- bixbyite indium sesquioxide, oxygen–hafnium complex (Oᵢ–Hf_In), charge 0, spin 1/2, on the In site with 6 O at a mean 2.19 Å, about C1 symmetry, nucleus: In with 6 O at 2.09 to 2.22 Å, 3.8 Å from the atom with the most spin: hybrid DFT (HSE06) (remark: this charge is never the stable one; the isotropic part lacks core polarization) principal ¹¹⁵In hyperfine value (smallest in size) -35.7 MHz, principal ¹¹⁵In hyperfine value (middle in size) -44.5 MHz, principal ¹¹⁵In hyperfine value (largest in size) -44.7 MHz